First-principles data

r2SCAN predicts that rhombohedral Al2GaMgPd4 (#166) has a Pd 4d partial density of states at the Fermi level per eV per Pd atom of 0.20, a Ga 4s partial density of states at the Fermi level per eV per Ga atom of 0.072, a Ga 4p partial density of states at the Fermi level per eV per Ga atom of 0.26 and an Al 3p partial density of states at the Fermi level per eV per Al atom of 0.36. r2SCAN predicts that BaNb2As2 (I4/mmm) has a Ba 5d partial density of states at the Fermi level per eV per Ba atom of 0.11, a Nb 4d partial density of states at the Fermi level per eV per Nb atom of 0.81, an As 4s partial density of states at the Fermi level per eV per As atom of 0.019 and an As 4p partial density of states at the Fermi level per eV per As atom of 0.18.